Simulation summary

MgBeGeSiAs4 (I-4); WC (remark: doubtful: it includes the strain energy of another functional's geometry); ΔHf -0.18 eV/atom
HfIr3 (Pm-3m); DFT (PBEsol); ΔHf -0.77 eV/atom
Bi2SnSe5 (P1); optB88-vdW (remark: doubtful: it includes the strain energy of another functional's geometry); ΔHf -0.21 eV/atom
K2NbF4 (I4/mmm); hybrid DFT (HSE06) (remark: doubtful: it relaxed to a cell whose proportions differ from the given one's by over 8%); ΔHf -2.28 eV/atom
BiSbSSe2 (Cm); SevenNet-0+D3(BJ) (machine-learned potential); ΔHf -0.38 eV/atom
ordered Cs0.75Rb0.25Br2 (Cm); DFT (r2SCAN); ΔHf -1.50 eV/atom
MgZnTe2 (Pmc21); MS0 (remark: doubtful: it includes the strain energy of another functional's geometry); ΔHf -0.69 eV/atom
GaAl2P2Sb (I-4m2); DFT (PBEsol); ΔHf -0.30 eV/atom